Crystal  Space group  System  Method  Remark  Surface energy σ [J/m2]
orthorhombic intermetallic TiFe<sub>3</sub>Co<sub>2</sub>  Cmmm  (1 0 0) face, film thickness 6.0 Å  AM05  doubtful: it includes the strain energy of another functional's geometry  2.84